Computed values

1. bare AlN(10-10), reaction PH3(g) → PH2* + H* (dissociative adsorption; PH2 goes to the Al atom and H to the N atom) at two bonded surface atoms (bare Al and bare N), A_cell = 1.23 nm²: r²SCAN+rVV10 length of the newly formed P–Al bond in the product 2.44 Å, length of the newly formed H–N bond in the product 1.02 Å